DFT results

With r2SCAN, we obtain for AuAgLa3 [Cmcm] an elastic constant (C11) of 74.0 GPa, an elastic constant (C12) of 32.4 GPa, an elastic constant (C13) of 35.8 GPa, an elastic constant (C22) of 59.4 GPa, an elastic constant (C23) of 32.4 GPa and an elastic constant (C33) of 74.0 GPa.
Calculations on C6H18I6N2Pb [P21/c] with r²SCAN+rVV10 yield an elastic constant (C46) of -0.5 GPa.
Calculations on Heusler GaTaNi2 with r2SCAN yield an elastic constant (C11) of 238 GPa, an elastic constant (C12) of 203 GPa and an elastic constant (C44) of 102 GPa.
With r²SCAN+U, we obtain for V5La4Si4O22 [P-1] an elastic constant (C44) of 85.6 GPa, an elastic constant (C55) of 53.7 GPa, an elastic constant (C66) of 97.8 GPa, an elastic constant (C14) of 1.7 GPa, an elastic constant (C15) of 1.0 GPa and an elastic constant (C16) of 4.7 GPa.
With r2SCAN, we obtain for Ta2Eu4Na2K2O13 [C2/c] an elastic constant (C44) of 40.9 GPa, an elastic constant (C55) of 47.0 GPa, an elastic constant (C66) of 37.2 GPa, an elastic constant (C15) of -10.7 GPa, an elastic constant (C25) of 3.5 GPa and an elastic constant (C35) of -22.3 GPa.
With r²SCAN+rVV10, we obtain for InPSe3S [P1] an elastic constant (C11) of 42.9 GPa, an elastic constant (C12) of 8.8 GPa, an elastic constant (C13) of 23.5 GPa, an elastic constant (C22) of 37.2 GPa, an elastic constant (C23) of 22.3 GPa and an elastic constant (C33) of 35.5 GPa.
Calculations on PtBaGe [P2_13] with r2SCAN yield an elastic constant (C11) of 98.9 GPa, an elastic constant (C12) of 60.2 GPa and an elastic constant (C44) of 29.2 GPa.
Calculations on PdZrSi3 [P2/m] with r2SCAN yield an elastic constant (C11) of 209 GPa, an elastic constant (C12) of 91.6 GPa, an elastic constant (C13) of 118 GPa, an elastic constant (C22) of 207 GPa, an elastic constant (C23) of 105 GPa and an elastic constant (C33) of 262 GPa.